r²SCAN run on CoBO3 (R-3c) finished: energy of formation = -1.89 eV per atom
HSE run on YAc₂AlO₆ (R3̄, #148) finished: net moment = 0.00 μB per atom
r²SCAN run on NdMnNi₃B (P6/mmm, #191) finished: density = 7.96 g/cm³, states at Fermi level = 0.476 per eV per atom
r²SCAN run on L12 ScGa₃ finished: shear modulus = 40 GPa, Young's modulus = 103 GPa
an independent-particle absorption spectrum (r²SCAN+rVV10, shifted to G0W0's gap) run on Na₂SrSe₂ (P3̄m1, #164), gap: G0W0, wavelength: 589, thickness: 500 finished: calculated height of the onset of absorption above the band gap = 0.01 eV, refractive index at 589 nm = 2.01, birefringence at 589 nm = 0.005
r²SCAN+U+rVV10 run on Cs2NbVBr6 (P-3m1) finished: volume = 31.3 Å³ per atom
HSE06+D3 run on Mn₂CrHf₂N₅ (R3m, #160) finished: volume = 11.4 Å³ per atom
HSE run on MgAlF5 (Immm) finished: calculated least direct gap = 9.30 eV, density = 3.04 g/cm³